DFT results

Crystal  Symmetry  Case  Functional  Remark  Result
Pd2Cu2InSn  I4mm  (110) biaxial strain, ε = +1.6%  r2SCAN meta-GGA  -  near-Fermi-level density of states (DOS, window half-width ≈ 0.2 eV) 0.367 states/eV per atom; energy relative to the unstrained structure 5.125 meV per atom; average in-plane stress (tensile positive) 2.974 GPa
Pb3CdSn2Te6  Amm2  -  PET-OMAD-S (machine-learned potential)  -  E_f -0.32 eV per atom
V2AuC  R3m  -  r2SCAN meta-GGA  -  volume 12.4 Å^3/atom
Ni2CuAl  Fmmm  -  DFT-LDA  -  calculated band gap 0.00 eV
ordered MgS0.5Te0.5  R3m  -  PET-MAD-S 1.6 (machine-learned potential)  -  volume 27.8 Å^3/atom
Hf2SnSSe5  P3m1  +0.8% uniaxial strain parallel to [11-20]  rVV10  without LO-TO splitting  highest optical phonon frequency at Γ 278 cm-1
Ba3HfTiSnO9  P3m1  -  BLYP  -  volume 14.8 Å^3/atom
AuPS2  Pm  (100) biaxial strain, ε∥ = +2%, ε⊥ = 0  r²SCAN+D3(BJ)  -  energy relative to the unstrained structure 7.315 meV per atom; average in-plane stress (tensile positive) 2.562 GPa
YInSSe  R3m  -  r2SCAN meta-GGA  without LO-TO splitting  highest optical phonon frequency at Γ 245 cm-1
BaMg2AgAl  I4mm  -  GGA-PBEsol  -  E_f -0.16 eV per atom
YScZn4  C2/m  -  GGA-PBEsol  -  E_f -0.23 eV per atom
Mg4AsPN6  Cm  -  r2SCAN meta-GGA  -  theoretical density 3.493 g/cm^3; average distance from each atom to its closest neighbor 1.817 Å; lattice parameter a 5.698 Å; b lattice parameter 9.825 Å; cell parameter along the c axis 4.877 Å; angle between the a and c axes of the conventional cell 90.18 °